First-principles data

CaEuSnCl6 in P312; r²SCAN+rVV10, calibrated; isomer shift of ¹¹⁹Sn: 4.36 mm/s
NaEuSnF6 in No. 143; r²SCAN+rVV10, calibrated; isomer shift of ¹¹⁹Sn: 3.79 mm/s
KEuSnF6 in No. 174; r²SCAN+rVV10, calibrated; isomer shift of ¹¹⁹Sn: 4.39 mm/s
tin(II) phosphite in No. 9; r²SCAN+rVV10, calibrated; isomer shift of ¹¹⁹Sn: 3.29 mm/s
Cs2Sn2O3 in No. 199; r²SCAN+rVV10, calibrated; isomer shift of ¹¹⁹Sn: 2.18 mm/s
AlSnF5 in No. 74; r²SCAN+rVV10, calibrated; isomer shift of ¹¹⁹Sn: 1.83 mm/s
Eu2SnF6 in No. 139; r²SCAN+rVV10, calibrated; isomer shift of ¹¹⁹Sn: 4.61 mm/s
NaSnO(PO4) in No. 15, element: Sn; r²SCAN, calibrated; isomer shift of ¹¹⁹Sn: 0.04 mm/s